{"compound": "Bi4Te5Se", "space_group": "R3m", "method": "PBE+D3(BJ)", "ρ_calc [g cm⁻³]": 7.895, "average nearest-neighbor distance ⟨dNN⟩ [Å]": 3.062, "cell length a [Å]": 4.351, "c-axis length [Å]": 59.77, "avg. distance from Te to its 3 NNs [Å]": 3.124, "avg. distance from Se to its 3 NNs [Å]": 2.911}
{"compound": "Al7InN4P4", "space_group": "Cm", "method": "DFT (PBE)", "ρ_calc [g cm⁻³]": 3.213, "average nearest-neighbor distance ⟨dNN⟩ [Å]": 2.054, "cell length a [Å]": 11.57, "b-axis lattice constant [Å]": 7.024, "c-axis length [Å]": 8.364, "conventional unit-cell parameter β [deg]": 132.7}
{"compound": "TaTi3", "space_group": "Fm-3m", "method": "DFT (PBE)", "ρ_calc [g cm⁻³]": 7.734, "average nearest-neighbor distance ⟨dNN⟩ [Å]": 2.829, "cell length a [Å]": 6.532, "avg. distance from Ta to its 8 NNs [Å]": 2.829, "avg. distance from Ti to its 8 NNs [Å]": 2.829}
{"compound": "CdGeFe4O8", "space_group": "F-43m", "method": "DFT (PBE)", "ρ_calc [g cm⁻³]": 5.500, "average nearest-neighbor distance ⟨dNN⟩ [Å]": 1.960, "cell length a [Å]": 8.652, "avg. distance from Ge to its 4 NNs [Å]": 1.844, "avg. distance from Cd to its 4 NNs [Å]": 2.112}
{"compound": "Hf3ZrO8", "space_group": "I-42m", "method": "DFT (PBEsol)", "ρ_calc [g cm⁻³]": 9.543, "average nearest-neighbor distance ⟨dNN⟩ [Å]": 2.069, "cell length a [Å]": 5.048, "c-axis length [Å]": 10.30, "avg. distance from Hf to its 4 NNs [Å]": 2.068, "avg. distance from Zr to its 4 NNs [Å]": 2.070}
{"compound": "MgZnSiGeO6", "space_group": "R3", "method": "DFT (PBEsol)", "ρ_calc [g cm⁻³]": 5.072, "average nearest-neighbor distance ⟨dNN⟩ [Å]": 1.849, "cell length a [Å]": 4.865, "c-axis length [Å]": 13.72, "avg. distance from Ge to its 6 NNs [Å]": 1.908, "avg. distance from Si to its 6 NNs [Å]": 1.807}
{"compound": "K3B2TaNb2O12", "space_group": "Amm2", "method": "DFT (r2SCAN)", "ρ_calc [g cm⁻³]": 4.403, "average nearest-neighbor distance ⟨dNN⟩ [Å]": 1.841, "cell length a [Å]": 3.902, "b-axis lattice constant [Å]": 15.28, "c-axis length [Å]": 8.826, "avg. distance from Ta to its 6 NNs [Å]": 1.977}
{"compound": "Ba2Sr2IrRhO8", "space_group": "Amm2", "method": "DFT (PBEsol)", "ρ_calc [g cm⁻³]": 7.275, "average nearest-neighbor distance ⟨dNN⟩ [Å]": 2.148, "cell length a [Å]": 5.561, "b-axis lattice constant [Å]": 5.561, "c-axis length [Å]": 12.88, "avg. distance from Ir to its 6 NNs [Å]": 1.994}
{"compound": "ThAl2Pt", "space_group": "Cmcm", "method": "DFT (r2SCAN)", "ρ_calc [g cm⁻³]": 9.885, "average nearest-neighbor distance ⟨dNN⟩ [Å]": 2.792, "b-axis lattice constant [Å]": 12.97, "c-axis length [Å]": 4.268, "avg. distance from Pt to its 12 NNs [Å]": 2.982, "avg. distance from Al to its 12 NNs [Å]": 3.057}
{"compound": "NaLiTaNbO6", "space_group": "R3", "method": "DFT (PBEsol)", "ρ_calc [g cm⁻³]": 5.849, "average nearest-neighbor distance ⟨dNN⟩ [Å]": 1.973, "cell length a [Å]": 5.344, "c-axis length [Å]": 13.77, "avg. distance from Ta to its 6 NNs [Å]": 1.992, "avg. distance from Nb to its 6 NNs [Å]": 1.991}
{"compound": "ScAl3O6", "space_group": "R3", "method": "DFT (PBEsol)", "ρ_calc [g cm⁻³]": 3.986, "average nearest-neighbor distance ⟨dNN⟩ [Å]": 1.888, "cell length a [Å]": 4.921, "c-axis length [Å]": 13.22, "avg. distance from Al to its 6 NNs [Å]": 1.930}
{"compound": "Mg2CdHg3Te6", "space_group": "C2", "method": "DFT (r2SCAN)", "ρ_calc [g cm⁻³]": 6.065, "average nearest-neighbor distance ⟨dNN⟩ [Å]": 2.818, "cell length a [Å]": 6.552, "b-axis lattice constant [Å]": 19.50, "c-axis length [Å]": 6.552, "conventional unit-cell parameter β [deg]": 90.01}
{"compound": "Cs2SnBrCl5", "space_group": "I4mm", "method": "DFT (PBEsol)", "ρ_calc [g cm⁻³]": 3.748, "average nearest-neighbor distance ⟨dNN⟩ [Å]": 2.743, "cell length a [Å]": 7.421, "c-axis length [Å]": 10.32, "avg. NN distance (Cl) [Å]": 2.454, "avg. NN distance (Br) [Å]": 2.607}
{"compound": "Mg2Zn3Cd3O8", "space_group": "Pm", "method": "DFT (r2SCAN)", "ρ_calc [g cm⁻³]": 5.489, "average nearest-neighbor distance ⟨dNN⟩ [Å]": 2.010, "cell length a [Å]": 5.855, "b-axis lattice constant [Å]": 3.336, "c-axis length [Å]": 11.14, "conventional unit-cell parameter β [deg]": 99.14}
{"compound": "ZrSnGe2O8", "space_group": "C222", "method": "DFT (PBEsol)", "ρ_calc [g cm⁻³]": 5.416, "average nearest-neighbor distance ⟨dNN⟩ [Å]": 1.928, "cell length a [Å]": 5.449, "b-axis lattice constant [Å]": 9.981, "c-axis length [Å]": 5.448, "avg. distance from Sn to its 6 NNs [Å]": 2.057}
{"compound": "Ta2PbSiGe4", "space_group": "P-42m", "method": "DFT (PBE)", "ρ_calc [g cm⁻³]": 6.899, "average nearest-neighbor distance ⟨dNN⟩ [Å]": 2.519, "cell length a [Å]": 6.000, "c-axis length [Å]": 5.935, "avg. distance from Pb to its 4 NNs [Å]": 2.865, "avg. distance from Ta to its 4 NNs [Å]": 2.547}
{"compound": "ZrVTeS7", "space_group": "P1", "method": "DFT (PBEsol)", "ρ_calc [g cm⁻³]": 4.276, "average nearest-neighbor distance ⟨dNN⟩ [Å]": 2.301, "cell length a [Å]": 5.380, "b-axis lattice constant [Å]": 5.680, "c-axis length [Å]": 6.287, "avg. distance from Te to its 3 NNs [Å]": 2.714}
{"compound": "Zr3Cu2Pd2Si2", "space_group": "Amm2", "method": "DFT (PBEsol)", "ρ_calc [g cm⁻³]": 7.840, "average nearest-neighbor distance ⟨dNN⟩ [Å]": 2.521, "cell length a [Å]": 3.849, "b-axis lattice constant [Å]": 11.34, "c-axis length [Å]": 6.505, "avg. distance from Cu to its 9 NNs [Å]": 2.647}
{"compound": "Mg2CuAuF6", "space_group": "Fm-3m", "method": "DFT (PBEsol)", "ρ_calc [g cm⁻³]": 5.931, "average nearest-neighbor distance ⟨dNN⟩ [Å]": 2.111, "cell length a [Å]": 7.796, "avg. distance from Au to its 12 NNs [Å]": 2.756, "avg. distance from Cu to its 12 NNs [Å]": 2.756}
{"compound": "TiCr2Mo3N6", "space_group": "P-31m", "method": "DFT (PBE)", "ρ_calc [g cm⁻³]": 7.693, "average nearest-neighbor distance ⟨dNN⟩ [Å]": 2.097, "cell length a [Å]": 4.900, "c-axis length [Å]": 5.437, "avg. distance from Cr to its 6 NNs [Å]": 2.067, "avg. distance from Ti to its 6 NNs [Å]": 2.089}
{"compound": "K2WBr3Cl3", "space_group": "Fmm2", "method": "DFT (PBE)", "ρ_calc [g cm⁻³]": 3.692, "average nearest-neighbor distance ⟨dNN⟩ [Å]": 2.706, "cell length a [Å]": 10.04, "b-axis lattice constant [Å]": 10.51, "c-axis length [Å]": 10.36, "avg. NN distance (Cl) [Å]": 2.375}
{"compound": "Al4SbAs3", "space_group": "P-43m", "method": "DFT (PBE)", "ρ_calc [g cm⁻³]": 3.755, "average nearest-neighbor distance ⟨dNN⟩ [Å]": 2.523, "cell length a [Å]": 5.858, "avg. distance from As to its 4 NNs [Å]": 2.508, "avg. distance from Sb to its 4 NNs [Å]": 2.625}
{"compound": "HfSnW2O10", "space_group": "Cm", "method": "DFT (PBE)", "ρ_calc [g cm⁻³]": 7.025, "average nearest-neighbor distance ⟨dNN⟩ [Å]": 1.896, "cell length a [Å]": 7.691, "b-axis lattice constant [Å]": 7.641, "c-axis length [Å]": 6.699, "conventional unit-cell parameter β [deg]": 97.86}
{"compound": "ScInAlGaO6", "space_group": "R3", "method": "DFT (PBEsol)", "ρ_calc [g cm⁻³]": 5.512, "average nearest-neighbor distance ⟨dNN⟩ [Å]": 1.967, "cell length a [Å]": 5.173, "c-axis length [Å]": 13.74, "avg. distance from Ga to its 6 NNs [Å]": 2.032, "avg. distance from Al to its 6 NNs [Å]": 1.947}
{"compound": "Nb3Se2S4", "space_group": "P1", "method": "PBE+D3(BJ)", "ρ_calc [g cm⁻³]": 5.375, "average nearest-neighbor distance ⟨dNN⟩ [Å]": 2.490, "cell length a [Å]": 5.780, "b-axis lattice constant [Å]": 5.783, "c-axis length [Å]": 6.300, "avg. distance from Se to its 3 NNs [Å]": 2.598}
{"compound": "Ga5AlSb4As2", "space_group": "C2", "method": "DFT (r2SCAN)", "ρ_calc [g cm⁻³]": 5.239, "average nearest-neighbor distance ⟨dNN⟩ [Å]": 2.536, "cell length a [Å]": 17.91, "b-axis lattice constant [Å]": 5.991, "c-axis length [Å]": 5.983, "conventional unit-cell parameter β [deg]": 90.03}
{"compound": "H4MgCdO4", "space_group": "C2/m", "method": "PBE+D3(BJ)", "ρ_calc [g cm⁻³]": 3.795, "average nearest-neighbor distance ⟨dNN⟩ [Å]": 1.218, "cell length a [Å]": 10.85, "b-axis lattice constant [Å]": 3.324, "c-axis length [Å]": 5.874, "conventional unit-cell parameter β [deg]": 122.3}
{"compound": "NaAg3C2O6", "space_group": "P-3m1", "method": "DFT (r2SCAN)", "ρ_calc [g cm⁻³]": 5.037, "average nearest-neighbor distance ⟨dNN⟩ [Å]": 1.689, "cell length a [Å]": 5.171, "c-axis length [Å]": 6.643, "avg. distance from Na to its 6 NNs [Å]": 2.300, "avg. distance from Ag to its 6 NNs [Å]": 2.548}
{"compound": "SnSi5Ge10", "space_group": "Imm2", "method": "DFT (PBE)", "ρ_calc [g cm⁻³]": 4.375, "average nearest-neighbor distance ⟨dNN⟩ [Å]": 2.445, "cell length a [Å]": 8.084, "b-axis lattice constant [Å]": 8.090, "c-axis length [Å]": 11.44, "avg. distance from Sn to its 4 NNs [Å]": 2.571}
{"compound": "NbMo2WSe8", "space_group": "Pmm2", "method": "r2SCAN+D3(BJ)", "ρ_calc [g cm⁻³]": 7.324, "average nearest-neighbor distance ⟨dNN⟩ [Å]": 2.535, "cell length a [Å]": 3.342, "b-axis lattice constant [Å]": 12.89, "c-axis length [Å]": 5.792, "avg. distance from W to its 6 NNs [Å]": 2.533}
{"compound": "Ge7C", "space_group": "P-43m", "method": "DFT (PBE)", "ρ_calc [g cm⁻³]": 5.234, "average nearest-neighbor distance ⟨dNN⟩ [Å]": 2.258, "cell length a [Å]": 5.486, "avg. distance from C to its 4 NNs [Å]": 2.133, "avg. distance from Ge to its 4 NNs [Å]": 2.419}
{"compound": "Hf3SnSi2Ge2O16", "space_group": "Pmm2", "method": "DFT (PBE)", "ρ_calc [g cm⁻³]": 7.085, "average nearest-neighbor distance ⟨dNN⟩ [Å]": 1.891, "cell length a [Å]": 6.496, "b-axis lattice constant [Å]": 6.619, "c-axis length [Å]": 6.059, "avg. distance from Sn to its 6 NNs [Å]": 2.077}